Calculated properties

compound  system  method  remark  result
gas-phase protolysis Ti(CH3)2Cp2 + HCl → Ti(CH3)Cp2Cl + CH4  -  PW6B95-D3(BJ)//ωB97X-D3(BJ)  the same calculation in ωB97M-V missed its lab check on transition metals' reaction enthalpies  ΔH_rxn at 298 K -193.6 kJ mol⁻¹
gas-phase protolysis MoHCp(CO)3 + HCl → MoCpCl(CO)3 + H2  -  PBE0-D3(BJ)//ωB97X-D3(BJ)  the same calculation in ωB97M-V missed its lab check on transition metals' reaction enthalpies  ΔH_rxn at 298 K -16.8 kJ mol⁻¹
gas-phase oxidative addition Ru(PhEt) + Cl2 → Ru(PhEt)Cl2  PhEt: ethylbenzene  PBE0-D3(BJ)//ωB97X-D3(BJ) (ωB97X-V for some structures)  the same calculation in ωB97M-V missed its lab check on transition metals' reaction enthalpies  ΔH_rxn at 298 K -504.9 kJ mol⁻¹
gas-phase abstraction Ti(CH3CH(CH3)O)4 + CH3 → Ti(CH3CH(CH3)O)3(CH3C(CH3)O) + CH4  -  ωB97M-V//ωB97X-D3(BJ)  this method missed its lab check on transition metals' reaction enthalpies  ΔH_rxn at 298 K -63.1 kJ mol⁻¹; reaction Gibbs energy ΔrG at 100 °C and 1 bar -63.7 kJ mol⁻¹; reaction Gibbs energy ΔrG at 200 °C and 1 bar -64.0 kJ mol⁻¹; reaction Gibbs energy ΔrG at 300 °C and 1 bar -64.3 kJ mol⁻¹; reaction Gibbs energy ΔrG at 400 °C and 1 bar -64.6 kJ mol⁻¹
the gas-phase silylation Ti(N(CH3)2)4 + SiH2Cl2 → Ti(N(CH3)2)3(SiHCl2) + HN(CH3)2  -  r2SCAN-D4//ωB97X-D3(BJ)  not checked against measurements  ΔH_rxn at 298 K 58.7 kJ mol⁻¹
the gas-phase protolysis MoH3Cl2 + H2 → MoH4Cl + HCl  -  PBE0-D3(BJ)//ωB97X-D3(BJ)  the same calculation in ωB97M-V missed its lab check on transition metals' reaction enthalpies  ΔH_rxn at 298 K 141.8 kJ mol⁻¹
vapor-phase conversion of PtF6 to Pt((CH3)3CNH)F5 by protonolysis with (CH3)3CNH2 (byproduct HF)  -  r2SCAN-D4//ωB97X-D3(BJ)  the same calculation in ωB97M-V missed its lab check on transition metals' reaction enthalpies; a species has a lower, rearranged form; strong spin-orbit coupling is left out; a species is a high-lying triplet, not what would really form  ΔH_rxn at 298 K -206.4 kJ mol⁻¹
silylation channel of the gas-phase NbI5 + SiHCl3 reaction leading to Nb(SiCl3)I4 + HI  -  r2SCAN-D4//ωB97X-D3(BJ)  not checked against measurements  ΔH_rxn at 298 K 93.8 kJ mol⁻¹
gas-phase proton-transfer reaction Pt(NH2)F5 + NH3 → Pt(NH2)2F4 + HF  -  PBE0-D3(BJ)//ωB97X-D3(BJ)  the same calculation in ωB97M-V missed its lab check on transition metals' reaction enthalpies; spin-contaminated; a species has a lower, rearranged form; strong spin-orbit coupling is left out  ΔH_rxn at 298 K -119.4 kJ mol⁻¹
gas-phase proton-transfer reaction Al(C2H5)2(NH2) + NH3 → Al(C2H5)(NH2)2 + C2H6  -  r2SCAN-D4//ωB97X-D3(BJ)  -  ΔH_rxn at 298 K -100.3 kJ mol⁻¹
gas-phase ligand exchange MoO2F2 + Al(N(CH3)2)3 → MoO2(N(CH3)2)F + Al(N(CH3)2)2F  -  ωB97M-V//ωB97X-D3(BJ)  not checked against measurements  ΔH_rxn at 298 K -84.7 kJ mol⁻¹; reaction Gibbs energy ΔrG at 100 °C and 1 bar -93.7 kJ mol⁻¹; reaction Gibbs energy ΔrG at 200 °C and 1 bar -96.0 kJ mol⁻¹; reaction Gibbs energy ΔrG at 300 °C and 1 bar -98.3 kJ mol⁻¹; reaction Gibbs energy ΔrG at 400 °C and 1 bar -100.6 kJ mol⁻¹
gas-phase protolysis MoO2(acac)2 + HCOOH → MoO2(HCOO)(acac) + Hacac  Hacac: acetylacetone (enol), acac: acetylacetonate  ωB97M-V//ωB97X-D3(BJ)  this method missed its lab check on transition metals' reaction enthalpies  ΔH_rxn at 298 K 21.3 kJ mol⁻¹; reaction Gibbs energy ΔrG at 100 °C and 1 bar 10.8 kJ mol⁻¹; reaction Gibbs energy ΔrG at 200 °C and 1 bar 7.6 kJ mol⁻¹; reaction Gibbs energy ΔrG at 300 °C and 1 bar 4.4 kJ mol⁻¹; reaction Gibbs energy ΔrG at 400 °C and 1 bar 1.2 kJ mol⁻¹
homogeneous gas reaction in which Pt(CH3)F5 and Al(CH3)3 swap ligands to yield Pt(CH3)2F4 and Al(CH3)2F  -  ωB97M-V//ωB97X-D3(BJ)  not checked against measurements; a species has a lower, rearranged form; strong spin-orbit coupling is left out; a species is a high-lying triplet, not what would really form  ΔH_rxn at 298 K -414.3 kJ mol⁻¹; reaction Gibbs energy ΔrG at 100 °C and 1 bar -409.3 kJ mol⁻¹; reaction Gibbs energy ΔrG at 200 °C and 1 bar -408.1 kJ mol⁻¹; reaction Gibbs energy ΔrG at 300 °C and 1 bar -406.8 kJ mol⁻¹; reaction Gibbs energy ΔrG at 400 °C and 1 bar -405.5 kJ mol⁻¹
gas-phase proton-transfer reaction PtF6 + CH3SH → Pt(CH3S)F5 + HF  -  PW6B95-D3(BJ)//ωB97X-D3(BJ)  the same calculation in ωB97M-V missed its lab check on transition metals' reaction enthalpies; a species has a lower, rearranged form; strong spin-orbit coupling is left out; a species is a high-lying triplet, not what would really form  ΔH_rxn at 298 K -265.9 kJ mol⁻¹
gas-phase protolysis Cu(P(CH3)3)Cp + HCOOH → Cu(P(CH3)3)(HCOO) + CpH  -  r2SCAN-D4//ωB97X-D3(BJ)  the same calculation in ωB97M-V missed its lab check on transition metals' reaction enthalpies  ΔH_rxn at 298 K 11.1 kJ mol⁻¹
oxidative addition of H2O to Ir(hfac)(CO) in the gas phase, giving IrH(hfac)(OH)(CO)  hfac: hexafluoroacetylacetonate  PBE0-D3(BJ)//ωB97X-D3(BJ)  the same calculation in ωB97M-V missed its lab check on transition metals' reaction enthalpies  ΔH_rxn at 298 K -116.5 kJ mol⁻¹
gas-phase reaction of IrH(PF3)3 with N2H4 giving the oxidative-addition product IrH(NH2)2(PF3)3  -  PW6B95-D3(BJ)//ωB97X-D3(BJ)  the same calculation in ωB97M-V missed its lab check on transition metals' reaction enthalpies; a species has a lower, rearranged form; strong spin-orbit coupling is left out; a species is a high-lying triplet, not what would really form  ΔH_rxn at 298 K 95.4 kJ mol⁻¹
gas-phase proton-transfer reaction WO(NH2)Cl3 + NH3 → WO(NH2)2Cl2 + HCl  -  r2SCAN-D4//ωB97X-D3(BJ)  the same calculation in ωB97M-V missed its lab check on transition metals' reaction enthalpies  ΔH_rxn at 298 K 14.6 kJ mol⁻¹
gas-phase reaction of Mo(C6H6)(CO)2 with HI giving the oxidative-addition product MoH(C6H6)I(CO)2  -  r2SCAN-D4//ωB97X-D3(BJ)  the same calculation in ωB97M-V missed its lab check on transition metals' reaction enthalpies; the path may end in a higher isomer of the product  ΔH_rxn at 298 K -185.0 kJ mol⁻¹
silylation channel of the gas-phase Ga(CH3)3 + Si2Cl6 reaction leading to Ga(SiCl3)(CH3)2 + SiCl3CH3  -  CCSD(T)//ωB97X-D3(BJ)  not checked against measurements  ΔH_rxn at 298 K -55.1 kJ mol⁻¹
homogeneous gas reaction in which GaF3 and GeH4 swap ligands to yield GaHF2 and GeH3F  -  PW6B95-D3(BJ)//ωB97X-D3(BJ)  not checked against measurements  ΔH_rxn at 298 K -3.1 kJ mol⁻¹
the gas-phase ligand exchange ZrHF3 + BH3 → ZrH2F2 + BH2F  -  PW6B95-D3(BJ)//ωB97X-D3(BJ)  not checked against measurements  ΔH_rxn at 298 K 78.9 kJ mol⁻¹
gas-phase proton-transfer reaction SiHI2N(CH3)2 + HI → SiI3N(CH3)2 + H2  -  PBE0-D3(BJ)//ωB97X-D3(BJ)  -  ΔH_rxn at 298 K -64.3 kJ mol⁻¹
addition reaction Nb((CH3)3CN)(N(CH3)2)3(g) + N2H4(g) → Nb((CH3)3CNH)(N(CH3)2)3(NH2NH)(g)  -  PW6B95-D3(BJ)//ωB97X-D3(BJ)  not checked against measurements  ΔH_rxn at 298 K -34.4 kJ mol⁻¹